Simulation summary

* Mg4VO5 in R-3m: r²SCAN rigidity modulus 129 GPa, Young's modulus 310 GPa
* TiIr2O6 in P21/c: r²SCAN formation energy per atom -1.70 eV per atom
* NbVO4F2 in P31: r²SCAN+rVV10 average volume per atom 12.5 Å3/atom
* Au2O3 in P-1, no spin: r²SCAN formation energy per atom -0.05 eV per atom [measured: Au2O3 (Fdd2): formation enthalpy = -12.98 kJ/mol, or -0.02691 eV/atom (298 K)]